First-principles data

transition-state theory on HSE06-D3(BJ)//r2SCAN+rVV10 predicts that the reaction SiHCl2* → SiHCl* + Cl* (decomposition of an adsorbed fragment; the group's Cl moves to a surface Si atom that is bonded to its site, and its Si atom bonds to a surface Si atom that is bonded to its site) at neighbouring atoms of two dimers in one row (Si-SiHCl2 and Si-H) on otherwise adsorbate-free Si(001)-(2×1) (2.36 nm² cell) (remark: r2SCAN+rVV10 missed its lab check on barriers; the reference surface isn't in its lowest form; the reference surface relaxed to a lower form) has a log10 of the rate constant in s⁻¹ at 400 °C of 5.1, a log10 of the rate constant in s⁻¹ at 600 °C of 6.9, a log10 of the rate constant in s⁻¹ at 800 °C of 8.1 and a log10 of the rate constant in s⁻¹ at 1000 °C of 8.8. transition-state theory on HSE06-D3(BJ)//r2SCAN+rVV10 gives the reaction O-InMe2* + MeOH → O-InMe(OMe)* + CH4 (co-reactant's ligand exchange; following O-H* + InMe3 → O-InMe2* + CH4; the grafted In is bonded to one O and one OH of the surface) on (101) surface of α-cristobalite SiO₂ with 4.9 Q³ silanols per nm² (1.63 nm² cell) (remark: r2SCAN+rVV10 missed its lab check on barriers) a log_10 k(100 °C) for barrier crossing by the adsorbed reactant (k in s⁻¹) of -3.3, a log_10 k(200 °C) for barrier crossing by the adsorbed reactant (k in s⁻¹) of 0.0, a log_10 k(300 °C) for barrier crossing by the adsorbed reactant (k in s⁻¹) of 2.1 and a log_10 k(400 °C) for barrier crossing by the adsorbed reactant (k in s⁻¹) of 3.6. transition-state theory on RPBE//r2SCAN+rVV10 predicts that the reaction MoCl4* → MoCl3* + Cl* (further dissociation; following MoCl5 → MoCl4* + Cl*; the grafted Mo is bonded to three Rh of the surface) on uncovered Rh(111) surface (0.99 nm² cell) (remark: not checked against measurements; its electronic state is in doubt; r2SCAN+rVV10's magnetism here may be an artefact) has a log10 of the rate constant in s⁻¹ at 100 °C of 9.5, a log10 of the rate constant in s⁻¹ at 200 °C of 10.2, a log10 of the rate constant in s⁻¹ at 300 °C of 10.7 and a log10 of the rate constant in s⁻¹ at 400 °C of 11.0. transition-state theory on r2SCAN+rVV10 gives the reaction O-H* + InEt2(hmds) → O-InEt2* + SiMe3(NHSiMe3) (first ligand exchange; hmds = bis(trimethylsilyl)amido) on hydroxylated bixbyite In₂O₃(111), OH_br density = 3.4 nm⁻² (br = bridging) (1.78 nm² cell) (remark: this method missed its lab check on barriers; the products lie above the transition state) a base-10 logarithm of the rate constant (s⁻¹) at 100 °C, with the adsorbed state as the initial state of 11.4, a base-10 logarithm of the rate constant (s⁻¹) at 200 °C, with the adsorbed state as the initial state of 11.7, a base-10 logarithm of the rate constant (s⁻¹) at 300 °C, with the adsorbed state as the initial state of 12.0 and a base-10 logarithm of the rate constant (s⁻¹) at 400 °C, with the adsorbed state as the initial state of 12.2. transition-state theory on r2SCAN+rVV10 predicts that the reaction Ga(CH3)2* → GaCH3* + CH3* (decomposition of an adsorbed fragment; the group's CH3 moves to a surface Ge atom that is three or more bonds from its site, and its Ga atom bonds to a surface Ge atom that is bonded to its site) at neighbouring atoms of two dimers in one row (Ge-Ga(CH3)2 and Ge-CH3) on otherwise adsorbate-free Ge(001)-(2×1) (2.56 nm² cell) (remark: this method missed its lab check on barriers; a lower path may exist; the surface rearranged as it relaxed) has a log10 of the rate constant in s⁻¹ at 300 °C of 6.2, a log10 of the rate constant in s⁻¹ at 400 °C of 7.0 and a log10 of the rate constant in s⁻¹ at 500 °C of 7.6. transition-state theory on HSE06-D3(BJ)//r2SCAN+rVV10 gives the reaction WF6 → WF5* + F* (dissociative adsorption) on clean GaAs(110) (1.35 nm² cell) (remark: r2SCAN+rVV10 missed its lab check on barriers) a base-10 logarithm of the rate constant (s⁻¹) at 300 °C, with the adsorbed state as the initial state of 8.1 and a base-10 logarithm of the rate constant (s⁻¹) at 400 °C, with the adsorbed state as the initial state of 8.7. transition-state theory on rev-vdW-DF2//r2SCAN+rVV10 predicts that the reaction B(C2H5)3(g) → B(C2H5)2* + C2H5* (dissociative adsorption; B(C2H5)2 goes to the N rest atom and C2H5 to the Al adatom) at an adatom and the nearest rest atom (bare Al and bare N) on clean AlN(000-1)-2×2 with Al adatoms (1.00 nm² cell) (remark: r2SCAN+rVV10 missed its lab check on barriers) has a base-10 logarithm of the rate constant (s⁻¹) at 1100 °C, with the adsorbed state as the initial state of 11.6, a base-10 logarithm of the rate constant (s⁻¹) at 1350 °C, with the adsorbed state as the initial state of 11.9 and a base-10 logarithm of the rate constant (s⁻¹) at 1600 °C, with the adsorbed state as the initial state of 12.1. transition-state theory on rev-vdW-DF2//r2SCAN+rVV10 gives the reaction MgCp2 → Mg(C5H5)* + C5H5* (dissociative adsorption) on bare HfO₂(1̄11) (monoclinic) (1.31 nm² cell) (remark: r2SCAN+rVV10 missed its lab check on barriers; a lower path may exist) a log_10 k(100 °C) for barrier crossing by the adsorbed reactant (k in s⁻¹) of 8.5, a log_10 k(200 °C) for barrier crossing by the adsorbed reactant (k in s⁻¹) of 9.4, a log_10 k(300 °C) for barrier crossing by the adsorbed reactant (k in s⁻¹) of 9.9 and a log_10 k(400 °C) for barrier crossing by the adsorbed reactant (k in s⁻¹) of 10.3. transition-state theory on HSE06-D3(BJ)//r2SCAN+rVV10 predicts that the reaction O-H* + ZnEt2 → O-ZnEt* + C2H6 (first ligand exchange) on hydroxylated MgO(111), with 13.1 bridging OH per nm² (0.91 nm² cell) (remark: r2SCAN+rVV10 missed its lab check on barriers) has a log_10 k(100 °C) for barrier crossing by the adsorbed reactant (k in s⁻¹) of 4.3, a log_10 k(200 °C) for barrier crossing by the adsorbed reactant (k in s⁻¹) of 6.1, a log_10 k(300 °C) for barrier crossing by the adsorbed reactant (k in s⁻¹) of 7.2 and a log_10 k(400 °C) for barrier crossing by the adsorbed reactant (k in s⁻¹) of 8.0. transition-state theory on r2SCAN+rVV10 predicts that the etch step (*N)2(*NH)SiBr + HF(g) → (*N)2(*NH)SiF + HBr(g) (HF replacing Br) on β-Si3N4(0001) with 6.0 NH2 and 6.0 NH per nm² (1.50 nm² cell) (remark: this method missed its lab check on barriers) has a log10 of the forward rate constant (s⁻¹) at 25 °C, starting from the adsorbed reactant of -13.1, a log10 of the forward rate constant (s⁻¹) at 250 °C, starting from the adsorbed reactant of -1.6 and a log10 of the forward rate constant (s⁻¹) at 600 °C, starting from the adsorbed reactant of 4.5. transition-state theory on HSE06-D3(BJ)//r2SCAN+rVV10 predicts that the reaction O-Hf(NEtMe)3* + H2O → O-Hf(NEtMe)2(OH)* + HNEtMe (co-reactant's ligand exchange; following O-H* + Hf(NEtMe)4 → O-Hf(NEtMe)3* + HNEtMe; the grafted Hf is bonded to two O of the surface) on OH-covered a-InGaZnO₄ with 6.9 OH nm⁻² (1.16 nm² cell) (remark: r2SCAN+rVV10 missed its lab check on barriers; one patch of a glass that a learned potential made; the products lie above the transition state; the reference surface relaxed to a lower form) has a base-10 logarithm of the rate constant (s⁻¹) at 400 °C, with the adsorbed state as the initial state of 8.5. transition-state theory on RPBE//r2SCAN+rVV10 predicts that the reaction Et* + H* → C2H6 (ligand's removal by adsorbed hydrogen; following C2H6 → Et* + H*) on uncovered Cu(111) surface (0.88 nm² cell) (remark: not checked against measurements) has a log10 of the rate constant in s⁻¹ at 100 °C of 7.1, a log10 of the rate constant in s⁻¹ at 200 °C of 8.4, a log10 of the rate constant in s⁻¹ at 300 °C of 9.2 and a log10 of the rate constant in s⁻¹ at 400 °C of 9.8. transition-state theory on HSE06-D3(BJ)//r2SCAN+rVV10 gives the reaction NH3 → NH2* + H* (dissociative adsorption) on clean TiO₂(110) surface of rutile (1.15 nm² cell) (remark: r2SCAN+rVV10 missed its lab check on barriers; sensitive to the slab's thickness) a base-10 logarithm of the rate constant (s⁻¹) at 100 °C, with the adsorbed state as the initial state of 3.5, a base-10 logarithm of the rate constant (s⁻¹) at 200 °C, with the adsorbed state as the initial state of 5.3, a base-10 logarithm of the rate constant (s⁻¹) at 300 °C, with the adsorbed state as the initial state of 6.5 and a base-10 logarithm of the rate constant (s⁻¹) at 400 °C, with the adsorbed state as the initial state of 7.4. transition-state theory on HSE06-D3(BJ)//r2SCAN+rVV10 predicts that the reaction O-H* + InMe3 → O-InMe2* + CH4 (first ligand exchange) on Si₀.₅Ge₀.₅(100), with OH on each dimer's Si and H on its Ge, on alternate sides of the row (1.22 nm² cell) (remark: r2SCAN+rVV10 missed its lab check on barriers; one random arrangement of the alloy) has a base-10 logarithm of the rate constant (s⁻¹) at 300 °C, with the adsorbed state as the initial state of 6.6 and a base-10 logarithm of the rate constant (s⁻¹) at 400 °C, with the adsorbed state as the initial state of 7.5. transition-state theory on RPBE//r2SCAN+rVV10 predicts that the etch step *OH + *OH → *O + H2O(g) (H2O forming from OH and a neighbouring OH; once the site has reacted with 2 HF) on unpassivated surface of amorphous Al₂O₃ (at a site with one O that starts bonded to H at 0.97, Al at 1.86 and Al at 1.87 Å, whose 0.97 Å bond breaks, 1.11 nm² cell) (remark: not checked against measurements; one patch of a glass that a learned potential made; the initial surface may have a lower form; the products lie above the transition state) has a log10(k/s⁻¹) for barrier crossing at 25 °C of -9.4, a log10(k/s⁻¹) for barrier crossing at 250 °C of 0.3 and a log10(k/s⁻¹) for barrier crossing at 600 °C of 5.5. transition-state theory on RPBE//r2SCAN+rVV10 gives the reaction F* + H* → HF(g) (recombinative desorption) at two bonded surface atoms (Ge-F and Sn-H) on H-terminated Ge(110) except at the reaction site (1.36 nm² cell) (remark: r2SCAN+rVV10 missed its lab check on barriers) a log10 of the rate constant in s⁻¹ at 300 °C of -2.4, a log10 of the rate constant in s⁻¹ at 400 °C of -0.1 and a log10 of the rate constant in s⁻¹ at 500 °C of 1.6. transition-state theory on r2SCAN+rVV10 predicts that the etch step *TiI2 + *I → TiI3(g) (the Ti is an adatom, and takes I from the terrace) on Ti(0001) whose terrace holds 3.4 I atoms per nm² (1.19 nm² cell) (remark: not checked against measurements; r2SCAN+rVV10's magnetism here may be an artefact; the products lie above the transition state; the saddle may be that of another motion) has a log10 of the rate constant for crossing the barrier (in s⁻¹) at 25 °C of 4.9, a log10 of the rate constant for crossing the barrier (in s⁻¹) at 250 °C of 8.1 and a log10 of the rate constant for crossing the barrier (in s⁻¹) at 600 °C of 9.9. transition-state theory on rev-vdW-DF2//r2SCAN+rVV10 gives the reaction Cl* + H* → HCl(g) (recombinative desorption) at two bonded surface atoms (Ga-Cl and Sb-H) on otherwise clean GaSb(110) (1.58 nm² cell) (remark: r2SCAN+rVV10 missed its lab check on barriers) a log10 of the rate constant in s⁻¹ at 400 °C of 5.2, a log10 of the rate constant in s⁻¹ at 550 °C of 6.7 and a log10 of the rate constant in s⁻¹ at 700 °C of 7.7.